fluorinated anatase TiO2 (101) slab with 10.3 F atoms per square nanometre, top Ti atom (originally bonded to 4 O and 2 F) carrying 2 H (the surface has 2 F fewer), 1.16 nm² cell | r2SCAN+rVV10 (remark: a state may be metastable) | Bader charge of the Ti atom 2.13 e | total Bader charge of the ligands -0.75 e | outward displacement of the Ti atom -0.20 Å | length of the Ti atom's shortest bond to the surface 1.90 Å | number of the Ti atom's remaining bonds to the surface 4